{"compound": "CuPt-ordered Ga2PAs", "space_group": "No. 160", "system": "(11-20)-oriented surface, 7.8 Å thick film", "method": "PBEsol+D3(BJ)", "remark": "doubtful: it includes the strain energy of another functional's geometry", "surface energy per unit area [J m⁻²]": 1.1}
{"compound": "tetragonal silicon disulfide", "system": "(110)-oriented surface, 6.0 Å thick film", "method": "SevenNet-l3i5 (machine-learned potential)", "surface energy per unit area [J m⁻²]": 0.5}
{"compound": "CaAg", "space_group": "No. 63", "system": "(001)-oriented surface, 9.4 Å thick film", "method": "WC", "remark": "doubtful: it includes the strain energy of another functional's geometry", "surface energy per unit area [J m⁻²]": 0.8}
{"compound": "Hg2SSe", "space_group": "No. 156", "system": "(11-20)-oriented surface, 6.4 Å thick film", "method": "RPBE", "remark": "doubtful: it includes the strain energy of another functional's geometry", "surface energy per unit area [J m⁻²]": 0.1}